zirconium disulfide, freestanding sheet, -0.75% uniaxial strain along the shortest lattice vector
functional: PET-MAD-S 1.6 (machine-learned potential)
lowest zone-center optical phonon frequency (negative if imaginary): 164.0 cm-1

La4N2S3 [Pnnm]
functional: PBE
lowest zone-center optical phonon frequency (negative if imaginary): 37.20 cm-1

silver gold iodide Ag3AuI4 [P3m1, No. 156], -1.5% (0001) biaxial strain
functional: PBE+D3(BJ)
computed minimum direct band gap: 0.918 eV

potassium lanthanum palladium oxide KLaPdO3 [C2/m, No. 12], -0.8% (010) biaxial strain
functional: SevenNet-l3i5 (machine-learned potential)
strain energy: 0.842 meV per atom
mean biaxial stress (tension positive): -1.037 GPa

tin molybdenum oxide SnMoO4 [Cmmm, No. 65], (001) plane strained biaxially by +1.5%, remaining dimensions unchanged
functional: PBE
remark: doubtful
strain energy: 5.715 meV per atom

delafossite CuScO2 [R-3m, No. 166], uniaxial strain ∥ [0001]: +1.2%
functional: PBEsol
remark: without LO-TO splitting
top zone-centre optical mode: 677 cm-1

matlockite (PbFCl) [P4/nmm]
functional: r2SCAN
lowest zone-center optical phonon frequency (negative if imaginary): 45.49 cm-1

Ta3NbCo8 [R3m], spins ferromagnetic
functional: PBE
remark: doubtful: it includes the strain energy of another functional's geometry
ΔEf: -0.19 eV/atom